transition-state theory on rev-vdW-DF2//r²SCAN+rVV10 (no better than guessing on published processes) predicts that the initial uptake of bis(cyclopentadienyl)ruthenium with no inhibitor on bare WC(0001), ending in W versus amorphous SiO2 with 4.1 OH per nm² (partial pressure of the precursor: 10 Pa) (remark: this method missed its lab check on sticking probabilities; first steps on ideal surfaces, not a film's selectivity; one patch of a glass that a learned potential made; the slab has a lower form; this approach missed its lab check on selectivity; uptake on WC(0001) may be too high) has a log10 of the uptake rate on WC(0001) over that on SiO2 (150 °C) of 18.1, a log10 of the uptake rate on WC(0001) over that on SiO2 (250 °C) of 14.6 and a log10 of the uptake rate on WC(0001) over that on SiO2 (350 °C) of 12.2.